cubic CoZrLiGe in F-43m was studied in r²SCAN with spin–orbit coupling, where its SOC-induced valence-band spin splitting equals 0.00 meV, its valence-band spin-splitting coefficient α equals 0.07 eV Å and its magnitude of the conduction-band spin splitting equals 0.00 meV.

Within r2SCAN, Ca2AuZn7 in P-4m2 is found to have a reflectance at 450 nm of 69 %, a reflectance at 550 nm of 82 %, a reflectance at 633 nm of 83 % and a reflectance at 650 nm of 82 %.

Within r²SCAN+rVV10, orthorhombic ScRb3Sb2 in Ibam is found to have an electron occupation of the 4p subshell per rubidium atom of 6.0, a band center ε_4p − E_VBM of occupied Rb states of -12.19 eV, an electron occupation of the 3d subshell per scandium atom of 1.6, a band center ε_3d − E_VBM of occupied Sc states of -1.09 eV, an electron occupation of the 5s subshell per antimony atom of 1.7 and a band center ε_5s − E_VBM of occupied Sb states of -8.00 eV.

Within r2SCAN, rhombohedral CaSnS3O12 in R3c is found to have a hole effective mass in the ab plane of 22 m_e and a hole mass parallel to the c-axis of 6.4 m_e.

monoclinic OsTl3K3O8 in C2/m was studied in r2SCAN, where its formation energy equals -1.2 eV per atom.

tetragonal RuNi3Y2Si4 in P-4m2 was studied in r2SCAN, where its DOS at E_F equals 0.32 per eV per atom.

Within r2SCAN, monoclinic Ga8Ag2Pd3 in P2/m is found to have a reflectance at 450 nm of 66 %, a reflectance at 550 nm of 68 %, a reflectance at 633 nm of 68 % and a reflectance at 650 nm of 68 %.

Pu2CS in R-3m was studied in r2SCAN, where its calculated E_gap equals 0.0 eV.